DFT results

PBEsol on rescaled r²SCAN geometries predicts that brittle cleavage along a (0001) sheet of Ta solutes occupying Ru lattice sites in Ru [P63/mmc] (1 Ta per 4 primitive in-plane unit cells (planar density 3.95 × 10¹⁴ cm⁻²), electrically neutral cell, fracture plane between layers initially 2.13 Å apart) (remark: not checked against measurements) has a change in rigid work of separation per Ta atom relative to the pure crystal of -0.11 eV, an ideal cleavage strength (rigid separation, estimated at the opening where the r2SCAN stress peaks) of 41.1 GPa and a relative change in cohesive strength vs. the pure crystal (estimated at the r2SCAN peak-stress separation) of -2.3 %.